First-principles data

According to DFT-r2SCAN, glide on (111) with slip vector 1/2[1-10] in TiAl (P4/mmm, tetragonal) (εxx = εyy = −2%, with x and y in the plane) (remark: not checked against measurements; a lower, probably false magnetic state was set aside) has an unstable SFE with both in-plane and out-of-plane relaxation of 615 mJ/m² and a fraction of the full slip at which the generalized stacking fault energy peaks, also relaxed laterally of 0.34. According to LDA on r2SCAN geometries, glide on (110) with slip vector 1/2[1-10] in CdTe (F-43m, cubic) (remark: not checked against measurements) has a γus (normal relaxation only) of 591 mJ/m². At the LDA on r2SCAN geometries level, slip by [1-10] on (112) in TiAl3 (I4/mmm) (between atomic planes 2.29 Å apart) (remark: not checked against measurements) shows a γus (normal relaxation only) of 925 mJ/m². At the HSE06 on r2SCAN geometries level, glide on (111) with slip vector 1/6[11-2] in ZnSe (F-43m, cubic) (glide set, free-electron concentration of 2×10²⁰ cm⁻³) (remark: not checked against measurements) shows a γus (normal relaxation only) of 706 mJ/m² and a generalized stacking fault energy (GSFE) at the end of the slip path, relaxed only normal to the fault plane of 15.0 mJ/m². At the PBEsol on r2SCAN geometries level, glide on (111) with slip vector 1/6[11-2] in Si (Fd-3m, cubic) (glide set, p = 10×10²⁰ cm⁻³) (remark: not checked against measurements) shows a γus (normal relaxation only) of 1512 mJ/m² and a generalized stacking fault energy (GSFE) at the end of the slip path, relaxed only normal to the fault plane of 24.6 mJ/m². At the LDA on r2SCAN geometries level, glide on (0001) with slip vector 1/3[1-100] in Ru (P6_3/mmc, hexagonal) (εxx = εyy = −2%, with x and y in the plane) (remark: not checked against measurements) shows a γus (normal relaxation only) of 1058 mJ/m² and a generalized stacking fault energy (GSFE) at the end of the slip path, relaxed only normal to the fault plane of 615 mJ/m². At the HSE06 on r2SCAN geometries level, slip by 1/3[-12-10] on (10-10) in ZnO (P63mc) (between atomic planes 1.85 Å apart, under 2% tensile biaxial strain in the plane) (remark: not checked against measurements) shows a γus (normal relaxation only) of 1341 mJ/m². At the DFT-r2SCAN level, glide on (111) with slip vector 1/2[1-10] in PbS (Fm-3m, cubic) (remark: not checked against measurements; the crystal is soft or unstable, so it depends on the cell's height) shows a γus (normal relaxation only) of 514 mJ/m², a normalised shear displacement at the peak of the γ-line, out-of-plane relaxation only of 0.5 and a peak restoring shear stress from the GSFE curve, normal-only relaxation of 4.08 GPa. According to DFT-r2SCAN, slip along [001] on the (110) plane of RhAl (Pm-3m, cubic) (remark: not checked against measurements) has a γus (normal relaxation only) of 1561 mJ/m², a normalised shear displacement at the peak of the γ-line, out-of-plane relaxation only of 0.5 and a peak restoring shear stress from the GSFE curve, normal-only relaxation of 16.63 GPa. At the DFT-r2SCAN level, glide on (10-10) with slip vector 1/3[-12-10] in AlN (P6_3mc, hexagonal) (slip plane between atomic planes 1.79 Å apart, n = 2×10²⁰ cm⁻³) (remark: not checked against measurements) shows a γus (normal relaxation only) of 2738 mJ/m², a normalised shear displacement at the peak of the γ-line, out-of-plane relaxation only of 0.5 and a peak restoring shear stress from the GSFE curve, normal-only relaxation of 28.21 GPa. According to PBEsol on r2SCAN geometries, glide on (111) with slip vector 1/2[1-10] in SiC (F-43m, cubic) (shuffle plane, p-type with a carrier density of 10×10²⁰ cm⁻³) (remark: not checked against measurements) has a γus (normal relaxation only) of 3634 mJ/m². At the RPBE on r2SCAN geometries level, glide on (110) with slip vector 1/2[1-11] in IrAl (Pm-3m, cubic) (3% compressive strain normal to the plane, including the work done against the constant normal stress) (remark: not checked against measurements; the energy rises all the way to the end) shows a γus (normal relaxation only) of 1696 mJ/m². At the PBEsol on r2SCAN geometries level, slip by [001] on (100) in Nb (Im-3m) (remark: not checked against measurements) shows a γus (normal relaxation only) of 2106 mJ/m². According to HSE06 on r2SCAN geometries, glide on (10-10) with slip vector 1/3[-12-10] in Ge (P6_3/mmc, hexagonal) (slip between atomic layers separated by 2.31 Å) (remark: not checked against measurements; the cell has little or no gap) has a γus (normal relaxation only) of 1581 mJ/m². According to RPBE on r2SCAN geometries, slip by [010] on (001) in NiSi (Pnma) (between atomic planes 0.93 Å apart, axes b < a < c) (remark: not checked against measurements) has an unstable SFE with both in-plane and out-of-plane relaxation of 1274 mJ/m². According to PBEsol on r2SCAN geometries, glide on (111) with slip vector 1/6[11-2] in InAs (F-43m, cubic) (glide set, p = 10×10²⁰ cm⁻³) (remark: not checked against measurements) has a γus (normal relaxation only) of 846 mJ/m² and a generalized stacking fault energy (GSFE) at the end of the slip path, relaxed only normal to the fault plane of 29.9 mJ/m². At the LDA on r2SCAN geometries level, slip by 1/2[110] on (001) in BeSe (F-43m) (between atomic planes 1.29 Å apart) (remark: not checked against measurements) shows an unstable SFE with both in-plane and out-of-plane relaxation of 2660 mJ/m². According to PBEsol on r2SCAN geometries, glide on (0001) with slip vector 1/3[1-100] in Zn (P6_3/mmc, hexagonal) (remark: not checked against measurements) has a γus (normal relaxation only) of 152 mJ/m² and a generalized stacking fault energy (GSFE) at the end of the slip path, relaxed only normal to the fault plane of 127 mJ/m². According to RPBE on r2SCAN geometries, slip along [0001] on the (11-20) plane of AuSn (P6_3/mmc, hexagonal) (slip between atomic layers separated by 2.18 Å) (remark: not checked against measurements) has an unstable SFE with both in-plane and out-of-plane relaxation of 356 mJ/m². At the RPBE on r2SCAN geometries level, glide on (0001) with slip vector 1/3[11-20] in ZrB2 (P6/mmm, hexagonal) (slip between atomic layers separated by 1.78 Å) (remark: not checked against measurements) shows a γus (normal relaxation only) of 3239 mJ/m². According to DFT-r2SCAN, glide on (111) with slip vector 1/2[1-10] in InP (F-43m, cubic) (shuffle-set slip, in-plane biaxial strain of +2% (positive = tensile)) (remark: not checked against measurements) has an unstable SFE with both in-plane and out-of-plane relaxation of 950 mJ/m² and a fraction of the full slip at which the generalized stacking fault energy peaks, also relaxed laterally of 0.5. According to PBEsol on r2SCAN geometries, slip by 1/2[110] on (001) in HfN (Fm-3m) (remark: not checked against measurements) has an unstable SFE with both in-plane and out-of-plane relaxation of 2573 mJ/m². According to HSE06 on r2SCAN geometries, glide on (111) with slip vector 1/2[1-10] in BN (F-43m, cubic) (shuffle set, n = 10×10²⁰ cm⁻³) (remark: not checked against measurements) has a γus (normal relaxation only) of 7121 mJ/m². At the PBEsol on r2SCAN geometries level, slip along [0001] on the (01-10) plane of VSi2 (P6_222, hexagonal) (slip between atomic layers separated by 0.64 Å) (remark: not checked against measurements) shows a γus (normal relaxation only) of 3232 mJ/m².